Crystal & Space group & Case & Method & Result \\
\hline
SrHfP2 & R3m & (11-20) surface, 7.6 Å film & HISS & calculated lowest direct band-gap energy E$_{dir}$ 1.207 eV \\
LaCuO$_{3}$ (lanthanum copper oxide) & Ama2 & - & PBEsol+DMFT & largest paramagnetic-state d-shell local moment at long times 0.021 μB; largest equal-time local magnetic moment of any d shell 0.817 μB \\
trigonal Cl6 In1 Ni1 Rb1(11-20) surface & P312 & 6.3 Å thin film & DFT-r2SCAN & ionization potential (IP) 7.12 eV \\
intermetallic PtCu$_{3}$ & R$\bar{3}$m & - & DFT-r2SCAN & density of states within about 0.4 eV of the Fermi energy 0.343 states/eV per atom \\
SrY$_{2}$Te$_{4}$ (strontium yttrium telluride) & Cmcm & - & DFT-r2SCAN & formation energy -1.79 eV per atom \\
intermetallic IrCo$_{3}$Ni & R3m & - & PBEsol+DMFT & largest paramagnetic-state d-shell local moment at long times 0.910 μB; largest equal-time local magnetic moment of any d shell 1.653 μB; quasiparticle mass renormalisation 2.129 \\
Mg2Sc2Ir4B & I4/mmm & (101) surface, 4.7 Å film & GAM & density of states within about 0.2 eV of the Fermi energy 0.560 states/eV per atom \\
intermetallic Pd$_{7}$Ag$_{6}$ & R$\bar{3}$m & (10$\bar{1}$1) surface, d$_{slab}$ = 13.3 Å & DFT-r2SCAN & density of states within about 0.2 eV of the Fermi energy 0.639 states/eV per atom \\